DFT results

Calculations on the reaction Hf(OiPr)4 → C12H27HfO4* + H* (by C-H scission; Hf(OiPr)4 = tetraisopropoxohafnium) on clean (0001) facet of Ru (A = 1.57 nm² per cell) with r²SCAN+rVV10 (remark: not checked against measurements) yield a ΔE<sub>rxn</sub> (separated reactants → adsorbed products) of -3.67 eV.
Calculations on cyclo[C(CH<sub>2</sub>CH<sub>3</sub>)(SiH)CHCHCHCH]* → EtCp* + SiH* on Ni/Si-terminated NiSi(111) with r²SCAN+rVV10//rev-vdW-DF2 (remark: not checked against measurements; the surface itself rearranges) yield a reaction energy with each species adsorbed separately of -1.23 eV.
Calculations on O-assisted conversion of the EtCp ligand on Ir(111) (EtCp* + O* → cyclo[C(CHCH<sub>3</sub>)CHCHCHCH]* + OH*) with optB88-vdW//rev-vdW-DF2 (remark: not checked against measurements) yield a reaction energy with each species adsorbed separately of -0.25 eV.
With HSE06-D3(BJ)//r²SCAN+rVV10 with a CCSD(T) cluster correction, we obtain for the reaction PH2* + H* → PH* + H2(g) (elimination from an adsorbed fragment; the group's H leaves with the other site's H, and its P atom bonds to that site) at neighbouring atoms of two dimers in one row (Si-PH2 and Si-H) on otherwise H-covered Si(001)-2×1 (2.36 nm² cell) (remark: not checked against measurements) a net reaction energy to the desorbed, separated products of 1.69 eV, a ΔE<sub>rxn</sub> (adsorbed products, before desorption) of 1.62 eV and a product desorption energy of 0.07 eV.
Calculations on the reaction CH2CH2OH* → CH2CHOH* + H* on Mo(110) with RPBE//rev-vdW-DF2 (remark: not checked against measurements) yield a reaction energy with each species adsorbed separately of -0.42 eV.
Calculations on the reaction Si-O + H2O → Si-OH + H-O of one molecule with one Si-O bond in non-crystalline CaMgSi<sub>2</sub>O<sub>6</sub> (for a representative 1.62 Å bond between the Si under attack (bound to 4 O) and the leaving-group O (bound to 1 Si and 2 Ca, at 94° and 108° to the bond)) with r²SCAN on r²SCAN+rVV10 geometries (remark: the same calculation in r2SCAN+rVV10 missed its lab check on reaction energies; a learned potential made the glass; other bonds change too; the search is unsure in glasses with a metal) yield a reaction energy relative to the gas-phase molecule and the pristine glass (negative = exothermic) of 0.01 eV.
Calculations on the etch step (*CH2)2(*O)SiF + H(g) → (*CH2)(*O)SiF• + *CH3 (H• breaking the Si-C back bond, from the C side; CH2 in place of two of the site's O neighbours) on hydroxylated α-cristobalite SiO<sub>2</sub>(101) surface with a single-silanol density of 4.9 OH/nm² (surface area of 1.63 nm² per cell) with HSE06-D3(BJ)//r²SCAN+rVV10 (remark: not checked against measurements; the product probably lies well above its usual form) yield an E(product) − E(separated reactants) of -0.13 eV.
With r²SCAN+rVV10//rev-vdW-DF2, we obtain for *Rh(CH<sub>2</sub>CHCH<sub>2</sub>)<sub>3</sub> + *O → *Rh(CH<sub>2</sub>CHCH<sub>2</sub>)<sub>2</sub>(CH<sub>2</sub>CHCH) + *OH on Rh(211) (remark: this method puts whole depositions too far uphill; the slab's lower magnetic state isn't used) a reaction energy with each species adsorbed separately of -0.78 eV.